Simulation summary

Task: estimate the DFT-HSE06 result for NiAgPd<sub>2</sub>In<sub>2</sub> (P3m1) (under biaxial strain of +2% in the (11-20) plane, other dimensions fixed).
Answer: theoretical energy band gap 0.0 eV

Task: estimate the B1WC result for SrCa<sub>2</sub>Te<sub>3</sub> (C2/c).
Answer: theoretical energy band gap 2.4 eV